First-principles data

1. a-In–Ga–Zn–O with cation ratio In:Ga:Zn = 5:1:6, In atom (neighbours O at 2.09, 2.18, 2.24, 2.26 and 2.33 Å; H at 1.87 Å; nearest metal In at 3.06 Å; 1.87 Å from the defect) at an O vacancy holding two H (charge 0; as two H on metals; the missing O was bonded to 3 In; nearest metals In at 2.0 Å, In at 2.4 Å, In at 2.5 Å, In at 2.6 Å and In at 3.1 Å): DFT (r2SCAN) (remark: such values missed their lab check, which had only other elements; a learned potential made the glass; includes a lasting rearrangement of the glass) quadrupole coupling C_Q of ¹¹⁵In -176 MHz, field-gradient asymmetry η 0.66
2. bare Ru(0001), reaction HfCp(OMe)3 → C8H13HfO3* + H* (by C-H scission; HfCp(OMe)3 = (cyclopentadienyl)trimethoxohafnium) at a full inhibitor layer of butanethiol (bound by BuSH → C4H9S* + ½ H2; 5.7 per nm²), less one molecule per cell,, 1.57 nm² cell: r2SCAN+rVV10 (remark: not checked against measurements) reaction energy (from the separated reactants to the adsorbed products) -0.14 eV
3. β-Si3N4(0001) with 6.0 NH2/nm² and 6.0 NH/nm², band of the O-C stretch of CH3 bonded to O (3 modes per cell) at the reacting site after the step N-H* + Hf(OMe)4 → N-Hf(OMe)3* + MeOH, 1.5 nm² supercell: rev-vdW-DF2 (remark: such values missed their lab check in r2SCAN+rVV10; the product may have lower forms) harmonic wavenumber (intensity-weighted mean) 1089 cm-1
4. amorphous InGaZnO4, O atom (bonded to 1 In, 1 Ga and 2 Zn; 3.28 Å from the defect) at an O vacancy (charge 0; the missing O was bonded to 1 In, 1 Ga and 1 Zn; nearest metals Ga at 1.8 Å, In at 2.1 Å, Zn at 2.4 Å, Ga at 2.8 Å and Ga at 3.2 Å): LAK on r2SCAN geometries (remark: such values missed their lab check; a learned potential made the glass; it may ionize in a larger cell) quadrupole coupling C_Q of ¹⁷O 1.70 MHz
5. amorphous SiO2 with 4.1 OH per nm², reaction O-[C8H11O2Si]* + Hf(NMe2)4 → O-Hf(NMe2)3* + [C8H11O2Si]NMe2 (Hf(NMe2)4 = tetrakis(dimethylamido)hafnium) at a full inhibitor layer of trimethoxy(phenyl)silane (bound by SiPh(OMe)3 + H* → SiC8H11O2* + CH4O; 2.1 per nm²), 1.45 nm² cell: ωB97M-V//r2SCAN+rVV10 (remark: not checked against measurements; one patch of a glass that a learned potential made; the slab has a lower form) transition-state energy (relative to the separated reactants) 0.00 eV, activation barrier (from the adsorbed state) 0.94 eV, reaction energy (from the separated reactants to the adsorbed products) -0.77 eV, reaction energy (from the separated reactants to the separated products) -0.61 eV
6. isolated indium adatom on an unsupported phosphorene monolayer: hybrid DFT (HSE06) (remark: depends on the cell's size; such values missed their lab check) transition level above valence band (+1/0) 1.11 eV, transition level below conduction band (+1/0) 0.49 eV, transition level relative to the vacuum level (+1/0) -4.35 eV, transition level above valence band (0/-1) 2.00 eV, transition level below conduction band (0/-1) -0.40 eV, transition level relative to the vacuum level (0/-1) -3.46 eV
7. TiO2 in the rutile structure with Hf occupying 1 of the Ti sites in 8 formula units, (110) epi layer, fully strained to MoO2, sp. gr. C1m1: DFT (PBEsol) (remark: not checked against measurements; for one orientation of the dopants) strain energy relative to the stress-free cell 207.1 meV per formula unit, mean in-plane stress (positive if tensile) -13.0 GPa, strain imposed on the film's plane through the basal lattice constant (positive if tensile) 4.63 %, strain imposed on the film's plane through lattice constant c (positive if tensile) -6.83 %
8. gas-phase dissociation AlF3(PMe3) → AlF3 + PMe3: PBE0-D3(BJ)//ωB97X-D3(BJ) (remark: not checked against measurements) bond dissociation energy at 0 K 1.63 eV
9. a-In–Ga–Zn–O with cation ratio In:Ga:Zn = 3:2:1, Ga atom (neighbours O at 1.77, 1.85, 1.87 and 1.89 Å; nearest metal Zn at 2.78 Å; 3.78 Å from the defect) at interstitial H (charge +1; as a hydroxyl; nearest metals In at 2.4 Å, In at 2.6 Å, Ga at 2.6 Å, Ga at 2.6 Å and Zn at 2.7 Å): HSE06 on r2SCAN geometries (remark: such values missed their lab check; a learned potential made the glass) quadrupole coupling C_Q of ⁷¹Ga -30.1 MHz, field-gradient asymmetry η 0.23
10. 4H-SiC, pair made of a P substitutional on Si and an interstitial N atom, 4H polytype, charge +1, spin 1/2, on the quasi-cubic site of Si, about C1 symmetry, nucleus: C with 1 P at 1.79 Å and 3 Si at 1.88 to 1.95 Å, 2.7 Å from the atom with the most spin: DD-PBE0 on HSE06 geometries isotropic ¹³C hyperfine coupling a 19.3 MHz, axial ¹³C hyperfine coupling b (A∥ = a + 2b) 3.37 MHz, net spin on the atom (in its Voronoi cell) 0.030 electrons
11. Si-doped m-Hf0.5Zr0.5O2 (space group P21/c), 6.25 cat.% Si, with uncompensated O vacancies at 3.12% of O sites, fully relaxed, single Hf15Zr15Si2O62 SQS: hybrid DFT (HSE06) (remark: not checked against measurements) calculated band gap (counting any defect levels) 2.1 eV
12. gaseous ZnMe(NEt2)⁻, doublet, anion of: (diethylamido)(methyl)zinc: ωB97X-D3(BJ) (remark: the ion is at best metastable) zero-point energy 4.664 eV
13. iPrOH adsorbed on Si(100)-(2×1), with one OH and one H on each dimer, and every OH on the same side of the row, molecular adsorption, coverage 0.85 nm⁻²: r2SCAN+rVV10 deformation energy of the surface 0.08 eV, deformation energy of the adsorbate 0.01 eV, interaction energy of the deformed adsorbate and surface -0.94 eV, nonlocal dispersion term of the adsorption energy -0.22 eV
14. AlH2Cl adsorbed on Al-terminated theta-CuAl2(001): rev-vdW-DF2 shortest bond from adsorbate Al to surface Cu 2.48 Å, shortest bond from adsorbate Al to surface Al 2.70 Å, shortest bond from adsorbate H to surface Al 1.76 Å, Al-Cl bond length within the adsorbate 2.14 Å, longest Al-H bond length within the adsorbate 1.76 Å
15. pair of neutral Ne and I atoms in vacuum, lowest electronic state found, relative to the separated-atom limit: scalar-relativistic LDA (remark: not checked against measurements) interaction energy (1.8 Å apart) 3.628 eV, interaction energy (2 Å apart) 1.650 eV, interaction energy (2.2 Å apart) 0.690 eV, interaction energy (2.4 Å apart) 0.246 eV, interaction energy (2.6 Å apart) 0.053 eV, interaction energy (2.8 Å apart) -0.021 eV
16. gas-phase dissociation Ta(NtBu)(OH)3 → Ta(OH)3 + NtBu: r2SCAN-D4//ωB97X-D3(BJ) (remark: not checked against measurements) bond dissociation energy at 0 K 5.96 eV
17. silicon at a Σ3 (112)[1-10] symmetrical tilt grain boundary in face-centered cubic iridium, solute in place of Ir, solute density per area 1.38 nm⁻²: PBEsol + Landauer transport (remark: the same calculation in r2SCAN missed its lab check on pure metals' clean boundaries; may not be converged) specific resistance added to the clean boundary's 0.065 fΩ m², specific resistance 0.628 fΩ m², mean electron reflection probability 55.8 %, Landauer conductance per area 0.8891 ×10¹⁵ S/m²
18. SnF4(001), reaction Sn(PMe3)* + 4 F* → Sn vacancy + SnF4(PMe3)(g) at a top Sn atom (originally bonded to 6 F), 1.65 nm² cell: HSE06-D3(BJ)//r2SCAN+rVV10 (remark: not checked against measurements; a state may be metastable) desorption energy of the etch product 4.93 eV
19. amorphous In-Ga-Zn oxide (In:Ga:Zn = 4:2:3), In atom (bonded to 5 O; 2.93 Å from the defect) at interstitial H (charge -1; as H on metal; nearest metals In at 1.8 Å, Zn at 1.8 Å, Ga at 2.8 Å, In at 2.9 Å and Zn at 3.0 Å): LAK on r2SCAN geometries (remark: such values missed their lab check, which had only other elements; a learned potential made the glass; usually not the lowest form at this charge) quadrupole coupling C_Q of ¹¹⁵In -303 MHz
20. gas-phase silylation reaction NbCl5 + SiH2Cl2 → Nb(SiHCl2)Cl4 + HCl: CCSD(T)//ωB97X-D3(BJ) (remark: not checked against measurements) reaction enthalpy at 298 K 88.3 kJ/mol
21. BeTe (space group F-43m, #216), 1/6[11-2](111) slip, slip between the closely spaced atomic planes (glide set): LDA on r2SCAN geometries (remark: not checked against measurements) unstable stacking fault energy (relaxed only along the normal) 962 mJ/m², fault energy after the whole slip (relaxed only along the normal) 17.0 mJ/m²
22. amorphous In-Ga oxide (In:Ga = 3:1): hybrid DFT (HSE06) (remark: a learned potential made the glass; this method's gaps are too narrow, to judge by measurements; larger cells give narrower gaps) calculated gap with tail states 2.27 eV
23. hydroxylated m-HfO2(-111) with terminal and bridging OH coverages of 2.3 and 2.3 nm⁻², surface Hf atom (bonded to 6 O, and to Cl of the adsorbate; 1.8 Å below the adsorbate-free surface's top heavy atom) beside the adsorbed product of the step O-HfCl3* + H2O → O-HfCl2(OH)* + HCl (earlier: HfCl4 binds at O-H and loses Cl as HCl), surface coverage 0.76 nm⁻²: r2SCAN ΔSCF on r2SCAN+rVV10 geometries (remark: its lab check passed, but had no case like this; the product may have lower forms; less sure for a transition metal in a compound) core-level Hf 4f7/2 binding-energy shift (relative to the substrate's own line) 0.20 eV, initial-state part of the Hf 4f7/2 shift (relative to the substrate's own line) 0.17 eV, final-state (screening) part of the Hf 4f7/2 shift (relative to the substrate's own line) 0.03 eV
24. the aqueous cleavage of the Si-Si bond of Si(OH)2F-SiH3 (a cluster model of silicon) by OH⁻, 3 further explicit waters, etchant at 1 mol/L, associative path: ωB97M-V/SMD//B3LYP-D4 (remark: this method missed its lab check; the change with temperature is unreliable) Gibbs energy barrier at 80 °C (largest rise from the reactants or any minimum reached first) 47.7 kJ/mol, log10 of the Eyring rate per bond in s⁻¹ (80 °C, 1 mol/L of etchant) 5.8